First-principles data

monoclinic CsHSe (space group #11) | GGA-PBEsol (remark: without LO-TO splitting) | top zone-centre optical mode 2291 cm⁻¹
tetragonal Al₂GeS (space group #122) | PET-OMat-S (machine-learned potential) (remark: without LO-TO splitting) | top zone-centre optical mode 382 cm⁻¹
tetragonal LaNNiSi (space group #129) | SevenNet-l3i5 (machine-learned potential) (remark: without LO-TO splitting) | top zone-centre optical mode 634 cm⁻¹
AuCu3 (space group Pmmm) | EAM (force field) (remark: without LO-TO splitting) | top zone-centre optical mode 243 cm⁻¹
Pd6Au5Al (space group Immm) | MACE-MPA-0 (machine-learned potential) (remark: without LO-TO splitting) | top zone-centre optical mode 224 cm⁻¹
rhombohedral Cu₃Ni₂Ru₂ (space group #160) | r²SCAN (remark: without LO-TO splitting) | top zone-centre optical mode 269 cm⁻¹
cubic AgGaLaSc (space group #216) | PET-MAD-S 1.6 (machine-learned potential) (remark: without LO-TO splitting) | top zone-centre optical mode 134 cm⁻¹
Ir6CoGa5 (space group Immm) | MACE-MPA-0 (machine-learned potential) (remark: without LO-TO splitting) | top zone-centre optical mode 217 cm⁻¹
cubic CuGaNiRh (space group #216) | GGA-PBEsol (remark: without LO-TO splitting) | top zone-centre optical mode 244 cm⁻¹
Zr3NbCu2 (space group P4/mmm) | GGA-PBEsol (remark: without LO-TO splitting) | top zone-centre optical mode 222 cm⁻¹
tetragonal Co₂Fe₃Ni₃ (space group #99) | SevenNet-l3i5 (machine-learned potential) (remark: without LO-TO splitting) | top zone-centre optical mode 347 cm⁻¹
KCdBiCl6 (space group P312) | GGA-PBEsol (remark: without LO-TO splitting) | top zone-centre optical mode 246 cm⁻¹